We ran r²SCAN ΔSCF on r²SCAN+rVV10 geometries on a surface F atom (bonded to Si, and to Zr of the adsorbate; level with the adsorbate-free surface's top heavy atom) beside reacted ZrCl4 (split into Cl3FZr (with F from the slab, on F) and Cl (on Si)) on (111) face of silicon whose topmost atoms each carry a single fluorine atom (adsorption density 0.87 nm⁻²) (remark: its lab check passed, but had no case like this; an idealized termination; other products may be lower) and found that its F 1s binding energy (referenced to the vacuum level of the adsorbate-free surface, calibrated to one measured line) is 692.47 eV.
When the Langmuir–Hinshelwood step Al(CH3)3F* + WF5* → Al(CH3)2F* + W(CH3)F5* on W(110) is calculated with harmonic transition-state theory on RPBE//rev-vdW-DF2 (remark: a pose with a barely broken bond is lower; a lower path, on which other bonds change too, may exist; the path's real top is probably higher; a lower minimum lies just before the saddle; only an estimate, as no saddle converged; further bonds break past the saddle), the log₁₀(k_1/s⁻¹), forward step, per site with θ = 1 for each adsorbed reactant, T = 200 °C is 1.2, the log₁₀(k_1/s⁻¹), forward step, per site with θ = 1 for each adsorbed reactant, T = 300 °C is 3.2 and the log₁₀(k_1/s⁻¹), forward step, per site with θ = 1 for each adsorbed reactant, T = 400 °C is 4.7.